DFT results

Crystal & Space group & Case & Functional & Energy relative to the unstrained cell [meV/atom] & Shear stress [GPa] \\
\hline
LiHfIrGe & F-43m, no. 216 & [001]–[110] shear strain: +4.5% & r2SCAN & 10.38 & 4.913 \\